First-principles data

formula & space group & system & method & remark & result \\
\hline
Yb5Cu2Cd & I4/mcm & - & r²SCAN & doubtful: the average over energy may be far from the value at the Fermi level itself, and can even change the other way & DOS near E$_{F}$ (about ±0.4 eV) 6.371 states/eV per atom \\
Fe$_{3}$Pt$_{4}$Ni & #51 & Mn$_\text{Fe}$ (site 2 of 3), 1 in 12 & r2SCAN+rVV10 & doubtful: the cells may differ in a second way, such as a distortion that only some of them made, so their differences needn't come from the stated change & DOS near E$_{F}$ (about ±0.4 eV) 0.613 states/eV per atom \\
CaNi$_{4}$O$_{8}$ & #166 & Si$_\text{Ni}$ (site 2 of 2), 1 in 8 & PBEsol & - & DOS near E$_{F}$ (about ±0.4 eV) 0.547 states/eV per atom; electron spin polarization in an energy window around E$_{F}$ 42.26 %; total magnetic moment per cell 3.77 μB; highest spin magnetic moment among all atomic sites 1.199 μB \\
Y$_{8}$CN$_{3}$ & #166 & - & AM05 & - & DOS near E$_{F}$ (about ±0.4 eV) 0.790 states/eV per atom \\
ordered Ga$_{0.5}$Al$_{0.5}$As & #8 & - & HISS & - & DOS near E$_{F}$ (about ±0.4 eV) 0.279 states/eV per atom \\
Nb$_{2}$PdS$_{6}$ & #12 & - & rVV10 & - & DOS near E$_{F}$ (about ±0.4 eV) 0.176 states/eV per atom; arithmetic mean of the Voigt and Reuss shear moduli 23.96 GPa; Young's modulus (Voigt–Reuss–Hill average) 61.43 GPa; Hill-averaged Poisson ratio 0.282 \\
MgIrAgIn & #216 & - & HSE06 & - & DOS near E$_{F}$ (about ±0.4 eV) 0.333 states/eV per atom \\
Mn$_{3}$Si$_{4}$ & #139 & In$_\text{Si}$ (next to 8 Mn and 6 Si), 1 in 20 & PBEsol & - & DOS near E$_{F}$ (about ±0.4 eV) 0.546 states/eV per atom; electron spin polarization in an energy window around E$_{F}$ -25.67 %; total magnetic moment per cell 4.484 μB; highest spin magnetic moment among all atomic sites 0.918 μB \\
ordered Sn$_{0.25}$Si$_{0.75}$ & #156 & Ge$_\text{Sn}$ (site 2 of 2), 1 in 8 & BLYP & - & DOS near E$_{F}$ (about ±0.4 eV) 0.069 states/eV per atom \\
Ti$_{5}$Se$_{4}$ & #87 & - & HSE06 & - & DOS near E$_{F}$ (about ±0.4 eV) 0.549 states/eV per atom \\
Ni$_{4}$AuAl$_{3}$ & #123 & Ni$_\text{Al}^{0}$ (site 3 of 3), 32-atom cell & HSE06 & doubtful: the average over energy may be far from the value at the Fermi level itself, and can even change the other way & DOS near E$_{F}$ (about ±0.4 eV) 0.375 states/eV per atom \\
Ti2CSi & P63/mmc & Ga substituting for Si, 25% Ga & PBEsol & - & DOS near E$_{F}$ (about ±0.4 eV) 0.373 states/eV per atom \\
Pd2Se3 & R-3c & (0001) surface, 10.9 Å film & r²SCAN & - & DOS near E$_{F}$ (about ±0.4 eV) 0.475 states/eV per atom \\
Y$_{6}$Ge$_{3}$Se$_{2}$Te & #12 & v$_\text{Y}^{0}$ (next to 3 Ge, 2 Se and 1 Te), 36-atom cell & r²SCAN & - & DOS near E$_{F}$ (about ±0.4 eV) 0.313 states/eV per atom \\
LaNiGa & P63/mmc & neutral Ga vacancy, 24-atom cell & r2SCAN+rVV10 & - & DOS near E$_{F}$ (about ±0.4 eV) 0.882 states/eV per atom \\
Y$_{2}$TiMnGa$_{2}$B & #8 & - & r²SCAN & - & DOS near E$_{F}$ (about ±0.4 eV) 0.561 states/eV per atom; electron spin polarization in an energy window around E$_{F}$ 0.06 %; arithmetic mean of the Voigt and Reuss shear moduli 50.02 GPa; Young's modulus (Voigt–Reuss–Hill average) 124.6 GPa; highest spin magnetic moment among all atomic sites 3.118 μB; mixing enthalpy with respect to C2/m Y$_{2}$Mn$_{2}$Ga$_{2}$B and C2/m Y$_{2}$Ti$_{2}$Ga$_{2}$B -105.6 meV/atom \\
Zr$_{4}$AlN$_{3}$ & #194 & v$_\text{N}^{0}$ (site 1 of 2), 48-atom cell & LDA & - & DOS near E$_{F}$ (about ±0.4 eV) 0.306 states/eV per atom \\
CaCu3O4 & Cmmm & Sb substituting for Ca, 1 in 4 & PBEsol & - & DOS near E$_{F}$ (about ±0.4 eV) 0.358 states/eV per atom; electron spin polarization in an energy window around E$_{F}$ 2.73 %; total magnetic moment per cell 0.203 μB; highest spin magnetic moment among all atomic sites 0.188 μB \\
HfTiPt$_{2}$Se$_{8}$ & #10 & - & vdW-DF-cx & - & DOS near E$_{F}$ (about ±0.4 eV) 0.256 states/eV per atom \\
Ta$_{2}$Mo$_{3}$CrC$_{6}$ & #156 & Si$_\text{C}$ (site 1 of 6), 1 in 24 & r2SCAN+SOC & - & DOS near E$_{F}$ (about ±0.4 eV) 0.446 states/eV per atom \\
Ga$_{5}$Al$_{3}$N$_{6}$P$_{2}$ & #8 & Ge$_\text{P}$ (next to 3 Al and 1 Ga), 1 in 4 & HSE06 & - & DOS near E$_{F}$ (about ±0.4 eV) 0.025 states/eV per atom \\
Zr$_{6}$IrCu$_{5}$ & #65 & - & PBEsol & - & DOS near E$_{F}$ (about ±0.4 eV) 0.891 states/eV per atom \\
MoCuAl4 & P4/mmm & Cr substituting for Mo, 1 in 4 & HSE06 & - & DOS near E$_{F}$ (about ±0.4 eV) 0.377 states/eV per atom; electron spin polarization in an energy window around E$_{F}$ 4.68 %; highest spin magnetic moment among all atomic sites 3.906 μB \\
D019 Ti$_{3}$Sn & - & Mn$_\text{Sn}$, 25% Mn & HISS & doubtful: the cells may be in different spin or electronic states, so their differences needn't come from the stated change & DOS near E$_{F}$ (about ±0.4 eV) 0.381 states/eV per atom \\